{"formula": "InGa2Al2As5", "sg": "R3m", "case": "(11-20) surface, 8.2 Å film", "xc": "PBEsol", "electron affinity [eV]": 4.1}
{"formula": "orthorhombic AlGa2N3", "sg": "#44", "case": "mercury-for-gallium substitution (Hg_Ga), sublattice concentration 1/10", "xc": "r2SCAN", "net spin moment of the cell [μB]": 1, "largest spin moment on one atom [μB]": 0.187}
{"formula": "CdHgTe2", "case": "(11-20) film, about 9 Å thick ({110} on the underlying cubic axes), with Se for the outermost Te", "xc": "HSE06", "calculated smallest direct gap [eV]": 1.421}
{"formula": "orthorhombic NbScSi", "sg": "#69", "case": "aluminum-for-silicon substitution (Al_Si), dopant: Al, 8.33%", "xc": "r2SCAN", "density of states within about 0.4 eV of the Fermi level [states/eV per atom]": 0.589}